Simulation summary

Ag2ZnNiF6 in P-1 was studied in r2SCAN+U, where its mean Bader atomic volume of silver equals 17.9 Å3, its mean Bader atomic volume of zinc equals 8.2 Å3, its mean Bader atomic volume of nickel equals 8.4 Å3 and its mean Bader atomic volume of fluorine equals 11.7 Å3.